With r2SCAN+rVV10, we obtain for a single gold adatom supported on monolayer PtSe2 in the 1T phase (remark: may depend on the cell and k-mesh) a dTS(ad–Se), shortest, lowest-barrier hop of 2.69 Å, a Δz from the clean surface's topmost atom, at the saddle point of the hop with the lowest activation energy of 1.72 Å, a net Bader charge at the saddle point of the lowest-energy hopping path of -0.01 e and an adatom spin moment magnitude (Hirshfeld) at the lowest-barrier hopping saddle point of 0.19 Bohr magnetons.
With r2SCAN+rVV10, we obtain for a single S adatom on a WSe2 monolayer a shortest interatomic distance to Se at the equilibrium adsorption site (lowest in energy) of 2.09 Å, a had at the global-minimum site (zero at the clean surface's outermost atom) of 1.98 Å, a Bader partial charge at the energetically preferred site of -0.39 e and an adatom spin moment magnitude (Hirshfeld) at the preferred adsorption site of 0.00 Bohr magnetons.